Mg2Pd3Ga2Sn2 in P3m1 / DFT (LDA) / net magnetic moment 0.00 μB/atom
Ba2Pt in R-3m / DFT-PBE / net magnetic moment 0.00 μB/atom
Li2HfCl6 in P-31m / r2SCAN+rVV10 / net magnetic moment 0.00 μB/atom
halite (sodium chloride) / DFT-r2SCAN / net magnetic moment 0.00 μB/atom